First-principles data

| Formula | Symmetry | Functional | Result |
|---|---|---|---|
| LiSc₂Te₃ | Immm | r2SCAN+rVV10 | N(EF) with SOC 0.45 per eV per atom |
| FeRh2Ir | I-4m2 | DFT (r2SCAN) | N(EF) with SOC 0.72 per eV per atom; cohesive energy with SOC 5.48 eV/atom |
| W3MoMn8 | P3m1 | DFT (r2SCAN) | N(EF) with SOC 0.93 per eV per atom |
| Cr₂Os₃Ir₃ | Pm | DFT (r2SCAN) | N(EF) with SOC 0.59 per eV per atom; cohesive energy with SOC 6.30 eV/atom |
| V₄WFe₅ | P4/mmm | DFT (r2SCAN) | N(EF) with SOC 0.77 per eV per atom; cohesive energy with SOC 4.91 eV/atom |
| Ti2RhPt9 | P4/mmm | DFT (r2SCAN) | N(EF) with SOC 0.90 per eV per atom; cohesive energy with SOC 5.68 eV/atom |
| Sr2Pd4PtGe3 | P-4m2 | DFT (r2SCAN) | N(EF) with SOC 0.58 per eV per atom |
| K2UZr2Te6 | C2/m | r2SCAN+rVV10 | N(EF) with SOC 0.36 per eV per atom |
| Hf₃Pt₁₂Ga | P4/mmm | DFT (r2SCAN) | N(EF) with SOC 0.30 per eV per atom |
| hafnium digermanide | P6₂22 | DFT (r2SCAN) | N(EF) with SOC 0.34 per eV per atom |
| Y₂Ni₄Sn₃ | Cmce | DFT (r2SCAN) | N(EF) with SOC 0.49 per eV per atom |
| Tl2CrCl4 | I4/mmm | r2SCAN+U+rVV10 | N(EF) with SOC 0.10 per eV per atom |
| Ba₂Pt₄In₃Sn | P4̄m2 | DFT (r2SCAN) | N(EF) with SOC 0.52 per eV per atom |
| BaAgAuSn₂ | I4̄m2 | DFT (r2SCAN) | N(EF) with SOC 0.35 per eV per atom |
| SrZn₂Sn₂ | I4/mmm | DFT (r2SCAN) | N(EF) with SOC 0.22 per eV per atom |
| Sr₂AgAuBi₂ | P3m1 | r2SCAN+rVV10 | N(EF) with SOC 0.02 per eV per atom |